Crystal & Space group & Functional & Atomic volume [Å3/atom] \\
\hline
NpBa$_2$F$_8$ & C2/m & r2SCAN & 15.6 \\
NaTl2US4 & P2/m & r2SCAN+rVV10 & 25.6 \\
BiPd$_{14}$Mn & P4/mmm & r2SCAN & 15.4 \\
Li3Nb2VO6 & C2/m & r2SCAN+U & 9.5 \\
SrCoF6 & R-3 & r2SCAN+U & 13.7 \\
BaAc2PtO5 & P4/mbm & r2SCAN & 16.9 \\
Ca2Ga2O2Se3 & P-3m1 & r2SCAN+rVV10 & 20.7 \\
Cs2TmLuO4 & P-3m1 & r2SCAN & 17.7 \\
CmCoH$_4$ & Cmcm & r2SCAN & 8.7 \\
ZnYKSe$_3$ & Cmcm & r2SCAN+rVV10 & 26.8 \\
SnThNa$_2$Te$_4$ & P2/m & r2SCAN+rVV10 & 32.8 \\
In$_5$AtBr$_4$ & C2/m & r2SCAN+rVV10 & 33.8 \\